| compound | symmetry | case | theory | result |
|---|---|---|---|---|
| MgV₄O₁₀ | P-1, triclinic | neutral vanadium vacancy (6-fold site), supercell size: 30 atoms | r²SCAN | net μ_spin per cell 1 μB; maximum local spin moment 0.480 μB |
| InNiO₃ (11-20) | R3c, rhombohedral | slab thickness = 7.8 Å | GGA-PBEsol | ionisation energy 5.9 eV |
| ZnGaAsS | R3m | Ge substituting for Ga, 1 in 13 | PET-MAD-S 1.6+D3(BJ) (machine-learned potential) | substitution energy E_sub 1.2 eV |
| Ba₂Mg₂Ag₂AlGa | Pm, monoclinic | - | mBEEF | electronic density of states near the Fermi level (within about 0.4 eV) 0.587 states/eV per atom |
| Ti₃Ir₂NiInAl₂ | Amm2, orthorhombic | - | r2SCAN+rVV10 | volume per atom 15 Å^3/atom |
| W₄C₃ | R-3m, rhombohedral | - | r2SCAN+rVV10 | ΔE_f 0.2 eV per atom |
| MgZn₅SSe₅ | Cm, monoclinic | Sb substitutional on Zn (site 1 of 5), 1 out of 15 | GGA-PBEsol | substitution energy E_sub 2.9 eV |
| Sn₄S₇O | R3m, rhombohedral | - | r²SCAN | ΔE_f -0.6 eV per atom |
| LaCuHf₂N₄ | Cmcm, orthorhombic | - | HSE | theoretical largest eigenvalue gap in the neighborhood of the Fermi level 1.098 eV; theoretical energy separation between the highest filled and lowest empty states 1.098 eV |
| tetragonal MnRh₂Sb (100) | - | slab thickness = 4.1 Å | GGA-PBEsol | specific surface energy 1.7 J m-2 |
| Cr₃Al | Pm-3n, cubic | - | DFT-LDA | electronic density of states near the Fermi level (within about 0.4 eV) 0.668 states/eV per atom |
| MnFeSi2 | P4/mmm | Ru substituting for Fe, 1 in 8 | r²SCAN | electronic density of states near the Fermi level (within about 0.4 eV) 0.687 states/eV per atom |